Q: What does r2SCAN+D3(BJ) give for the (11-20) facet of Be2Zr [P6/mmm] (9.5 Å slab)?
A: The workfunction is 3.95 eV.

Q: What does r2SCAN+rVV10 give for the (0001) facet of Au2Cu3 [R-3m] (14.3 Å slab)?
A: The workfunction is 4.64 eV.

Task: estimate the vdW-DF3-opt2 result for the (10-10) surface of CrRh5 [P-62m] (16.0 Å film).
Answer: workfunction 4.87 eV

Q: What does DFT-LDA give for the (100) facet of Sc4Ga2O [I4/mmm] (6.3 Å slab) (remark: doubtful)?
A: The workfunction is 3.17 eV.

Task: estimate the GGA-PBEsol result for the (0001) facet of Rh2NiAl4 [R-3m] (20.0 Å slab).
Answer: workfunction 4.35 eV

Task: estimate the r²SCAN result for the (100) surface of La2Rh2In [P4/mbm] (3.8 Å film) (remark: doubtful).
Answer: workfunction 2.33 eV

Task: estimate the HSE result for the (110) facet of Ti2NbCN2 [I4mm] (8.6 Å slab).
Answer: workfunction 2.96 eV

Task: estimate the r²SCAN result for the (0001) surface of D024 ZrPt3 [P63/mmc] (16.2 Å film) (remark: doubtful: the differences between the cells may be largely numerical noise or rounding).
Answer: workfunction 4.99 eV

Task: estimate the GGA-PBEsol result for the (100) surface of ScNiSi3 [Cmmm] (7.6 Å film).
Answer: workfunction 4.66 eV

Q: What does GGA-PBEsol give for the (001) surface of PdAu3Sn6 [P21/c] (14.4 Å film) (remark: doubtful: the cells may differ in a second way, such as a distortion that only some of them made, so their differences needn't come from the stated change)?
A: The workfunction is 4.23 eV.

Task: estimate the HSE03 result for a sheet of PtNb2S6 (remark: doubtful).
Answer: workfunction 5.81 eV

Q: What does BEEF-vdW give for the (001) facet of Sc5Co2 [C2/c] (9.5 Å slab)?
A: The workfunction is 3.50 eV.

Task: estimate the GGA-PBEsol result for the (11-20) facet of CoNiCu2 [P3m1] (5.0 Å slab).
Answer: workfunction 4.54 eV

Task: estimate the rVV10 result for the (110) surface of MnAlSi [I4mm] (6.4 Å film).
Answer: workfunction 4.52 eV

Task: estimate the mBEEF result for a (0001) surface slab of Ca4Pt2Pd (ca. 8 Å thick, in the ordered crystal's own setting).
Answer: workfunction 2.54 eV

Q: What does DFT-LDA give for the (101) surface of CoIn2 [I4/mcm] (10.5 Å film)?
A: The workfunction is 4.59 eV.

Q: What does r2SCAN+rVV10 give for the (11-20) facet of La6Co2Pd [P-31m] (13.9 Å slab)?
A: The workfunction is 2.71 eV.

Q: What does optB88-vdW give for the (100) facet of Hf2Nb3C2N3 [C2/m] (4.6 Å slab)?
A: The workfunction is 4.89 eV.

Q: What does GGA-PBEsol give for the (110) facet of Pt5Pd [P4/mmm] (5.9 Å slab)?
A: The workfunction is 5.69 eV.

Task: estimate the r2SCAN+D4 result for the (110) surface of AuCu4 [I4/mmm] (7.7 Å film).
Answer: workfunction 4.78 eV

Task: estimate the GGA-PBEsol result for the (001) facet of ScNbP [Pnma] (12.3 Å slab).
Answer: workfunction 3.61 eV

Q: What does r²SCAN give for the (11-20) facet of NiCu3Al3 [R3m] (6.7 Å slab)?
A: The workfunction is 4.52 eV.

Q: What does GGA-PBEsol give for the (11-20) facet of SrIrNiZn [R3m] (4.2 Å slab)?
A: The workfunction is 4.04 eV.

Task: estimate the r²SCAN result for a (010) film of Sr2CuGe2 (about 9 Å thick (on the ordered crystal's own axes), with La for the outermost Sr).
Answer: workfunction 3.07 eV

Q: What does mBEEF give for the (111) facet of UGe3 [Pm-3m] (7.2 Å slab)?
A: The workfunction is 4.17 eV.

Task: estimate the GGA-PBEsol result for the (110) facet of TaZn8 [I4/mmm] (11.6 Å slab).
Answer: workfunction 4.32 eV

Q: What does SG4 give for the (10-11) facet of Ni2AuSn4 [R-3m] (7.2 Å slab)?
A: The workfunction is 4.20 eV.

Q: What does optB88-vdW give for the (001) facet of CaLa5Au6 [Immm] (15.7 Å slab)?
A: The workfunction is 2.29 eV.

Task: estimate the r²SCAN result for the (100) facet of MoCoP [Pnma] (8.6 Å slab).
Answer: workfunction 4.94 eV

Task: estimate the r2SCAN+SOC result for the (010) surface of Cu2GeTe3 [Imm2] (6.3 Å film).
Answer: workfunction 4.77 eV

Q: What does GGA-PBEsol give for the (010) facet of IrGeP [Pmn2_1] (10.8 Å slab) (remark: doubtful)?
A: The workfunction is 4.54 eV.

Task: estimate the GGA-PBEsol result for the (010) facet of Y2PdAuAl4 [Amm2] (10.9 Å slab).
Answer: workfunction 4.07 eV